Simulation summary

r2SCAN gives Fe2PtAl3 (P4/mmm) (+1% uniaxial strain along [100]) an average DOS within approximately ±0.2 eV of the Fermi level of 0.594 states/eV per atom, a spin polarization near EF of -50.09 % and a largest atomic spin magnetic moment of 0.289 Bohr magnetons.